Calculated properties

ordered Ga0.8Al0.2P(11-20) slab (R3m), 7.7-Å-thick slab | PET-OMat-S (machine-learned potential) | surface energy: 0.8 J/m²
Co3Fe(001) slab (C2/c), 4.0-Å-thick slab | MACE-MPA-0 (machine-learned potential) | surface energy: 2.0 J/m²
InAl4Sb5 (Imm2), (100) surface, 8.9 Å film | PBE | surface energy: 0.5 J/m²
ordered In0.5Al0.5P0.5As0.5(11-20) slab (R3m), 8.1-Å-thick slab | PET-OMat-S (machine-learned potential) | surface energy: 0.5 J/m²
Al2B3P5 (Cm), (010) surface, 5.1 Å film | PBEsol | surface energy: 1.2 J/m²
GaLaSrO4(100) slab (I4mm), 9.6-Å-thick slab | PBEsol | surface energy: 1.1 J/m²
wurtzite GaP(11-20) slab, 15.3-Å-thick slab | SevenNet-l3i5 (machine-learned potential) | surface energy: 0.6 J/m²; vs experiment: GaP (F-43m): surface energy = 2.6 J/m² (single crystal, (100) face, indentation bend fracture)
Al5GaN6 (P31m), (10-10) surface, 4.7 Å film | PBEsol | surface energy: 2.5 J/m²
TiVO4 (Cmmm), (010) surface, 12.9 Å film | LDA | surface energy: 0.6 J/m²
ScNaCs2I6(110) slab (Fm-3m), 8.4-Å-thick slab | MACE-MPA-0 (machine-learned potential) | surface energy: 0.1 J/m²
B20 NiSi(001) slab (P2_13), 4.5-Å-thick slab | PBEsol | surface energy: 1.2 J/m²
α-cristobalite SiO2 (P41212), (101) surface, 8.0 Å film | LDA | surface energy: 1.0 J/m²; vs experiment: SiO2 (amorphous): mean surface energy = 0.26 J/m² (siloxane (Si-O-Si) surface)
Si2CN4(100) slab (Aea2), 13.8-Å-thick slab | PBE | surface energy: 1.2 J/m²
pyrite-type PdSe2(010) slab, 6.3-Å-thick slab | SevenNet-l3i5 (machine-learned potential) | surface energy: 0.0 J/m²
Ni2LuB2C(100) slab (I4/mmm), 3.4-Å-thick slab | PBEsol | surface energy: 2.4 J/m²
MnNb(010) slab (Cmmm), 8.9-Å-thick slab | PET-OMat-S (machine-learned potential) | surface energy: 1.8 J/m²